Formula & Space group & Case & Theory & Remark & Result \\
\hline
MnCrO4 & P21/m, No. 11 & uniaxial [001] strain of +1.6%, laterally clamped & PBEsol & - & mean nearest-neighbor separation 1.888 Å; shortest O–neighbor distance in the first coordination shell 1.878 Å; longest O bond length in the first coordination shell 1.921 Å \\
Nb2SSe3 & - & ultrathin sheet & PBEsol & - & mean nearest-neighbor separation 2.514 Å; distance between the outermost atomic planes 3.402 Å; lattice parameter along the a axis 3.386 Å; b 5.884 Å; average Nb-site bond length (first coordination sphere) 2.753 Å \\
Pb3Sn & Fm-3m, No. 225 & lattice parameters set to ZnPb3 values & PBE & - & mean nearest-neighbor separation 3.344 Å; mean distance between the tin site and the 8 closest atoms 3.344 Å \\
Ti2NbVN4 & C2/m & +1.6% biaxial strain in the (100) plane, other dimensions held & r2SCAN & - & mean nearest-neighbor separation 2.085 Å; shortest Nb–neighbor distance in the first coordination shell 2.161 Å; longest Nb bond length in the first coordination shell 2.185 Å \\
orthorhombic Ca2Si & - & +1.8% [100]/[010] shear strain & PBEsol & - & mean nearest-neighbor separation 2.993 Å; shortest Ca–neighbor distance in the first coordination shell 2.947 Å; longest Ca bond length in the first coordination shell 3.235 Å \\
Pt5Pd4Fe2Mn & Pmm2, No. 25 & lattice parameters set to MnFe2Pd4Ni5 values & PBEsol & - & mean nearest-neighbor separation 2.572 Å; mean distance between the platinum site and the 12 closest atoms 2.594 Å \\
Fe2AsCl & - & ultrathin sheet, uniaxial strain of -1.6% parallel to the shortest primitive vector & PBEsol & - & mean nearest-neighbor separation 2.402 Å; distance between the outermost atomic planes 3.409 Å; shortest Fe–neighbor distance in the first coordination shell 2.399 Å; longest Fe bond length in the first coordination shell 2.415 Å; in-plane lateral strain 1.853 % \\
TiSTe & P3m1, No. 156 & lattice parameters set to WSTe values & PBE+D3(BJ) & - & mean nearest-neighbor separation 2.550 Å; mean distance between the titanium site and the 6 closest atoms 2.587 Å \\
GaIn4PAs4 & I4mm, No. 107 & uniaxial [100] strain of -4.5%, laterally clamped & PBE & - & mean nearest-neighbor separation 2.710 Å; shortest P–neighbor distance in the first coordination shell 2.535 Å; longest P bond length in the first coordination shell 2.836 Å \\
TiZrPb2O6 & R3m, No. 160 & (0001) biaxial strain, ε_∥ = +1.6%, ε_⊥ = 0 & PBEsol & - & mean nearest-neighbor separation 2.060 Å; shortest O–neighbor distance in the first coordination shell 1.898 Å; longest O bond length in the first coordination shell 2.103 Å \\
BiAu5 & R32, No. 155 & uniaxial [1-100] strain of +1.6%, laterally clamped & PBE & - & mean nearest-neighbor separation 2.909 Å; shortest Au–neighbor distance in the first coordination shell 2.886 Å; longest Au bond length in the first coordination shell 3.377 Å \\
Zn4CdS5 & R3m, No. 160 & +3% [0001]/[1-100] shear strain & PBEsol & - & mean nearest-neighbor separation 2.336 Å; shortest Cd–neighbor distance in the first coordination shell 2.466 Å; longest Cd bond length in the first coordination shell 2.508 Å \\
SnTa3S6 & P63/mcm, No. 193 & (11-20) biaxial strain, ε_∥ = +2%, ε_⊥ = 0 & PBEsol & - & mean nearest-neighbor separation 2.507 Å; shortest S–neighbor distance in the first coordination shell 2.462 Å; longest S bond length in the first coordination shell 2.483 Å \\
MnKP & P4/nmm, No. 129 & (001) biaxial strain, ε_∥ = +3%, ε_⊥ = 0 & PBE & not the ground state & mean nearest-neighbor separation 2.639 Å; shortest Mn–neighbor distance in the first coordination shell 2.289 Å; longest Mn bond length in the first coordination shell 2.289 Å \\
Co2Mn2N & Cmmm, No. 65 & +4.5% [010]/[100] shear strain & PBEsol & - & mean nearest-neighbor separation 1.880 Å; shortest N–neighbor distance in the first coordination shell 1.857 Å; longest N bond length in the first coordination shell 1.915 Å \\
Sn4S2SeTe & Pmm2, No. 25 & lattice parameters set to Pb4S2SeTe values & rev-vdW-DF2 & - & mean nearest-neighbor separation 2.708 Å; average Sn-site bond length (first coordination sphere) 2.972 Å \\
BiSbTe3 & - & ultrathin sheet, biaxial in-plane strain ε = +1.5% & PBEsol & - & mean nearest-neighbor separation 3.047 Å; distance between the outermost atomic planes 7.308 Å; shortest Te–neighbor distance in the first coordination shell 2.997 Å; longest Te bond length in the first coordination shell 3.229 Å \\
WPbSe4 & P2/m, No. 10 & lattice parameters set to SnWSe4 values & rev-vdW-DF2 & - & mean nearest-neighbor separation 2.583 Å; mean distance between the lead site and the 6 closest atoms 2.885 Å \\
NbTa5C6 & C2/m, No. 12 & uniaxial [100] strain of +1.6%, laterally clamped & r2SCAN & - & mean nearest-neighbor separation 2.230 Å; shortest C–neighbor distance in the first coordination shell 2.222 Å; longest C bond length in the first coordination shell 2.272 Å \\
Sn3SiO8 & C2/m, No. 12 & lattice parameters set to Sn3GeO8 values & PBE & - & mean nearest-neighbor separation 1.947 Å; mean distance between the silicon site and the 6 closest atoms 1.877 Å \\
2H-GaP & - & +2.4% [11-20]/[0001] shear strain & PBE & - & mean nearest-neighbor separation 2.374 Å; shortest P–neighbor distance in the first coordination shell 2.374 Å; longest P bond length in the first coordination shell 2.392 Å \\
Mo2HfC2Si & P3m1, No. 156 & lattice parameters set to HfTa2C2Si values & PBE & - & mean nearest-neighbor separation 2.279 Å; average Mo-site bond length (first coordination sphere) 2.203 Å \\
Pb2AsNbO6 & Amm2, No. 38 & lattice parameters set to Pb2SbNbO6 values & PBE & - & mean nearest-neighbor separation 1.928 Å; mean distance between the arsenic site and the 2 closest atoms 1.770 Å \\
WSe2 & - & ultrathin sheet, lattice parameters set to WS2 values & r2SCAN & - & mean nearest-neighbor separation 2.510 Å; distance between the outermost atomic planes 3.421 Å; mean distance between the selenium site and the 3 closest atoms 2.510 Å \\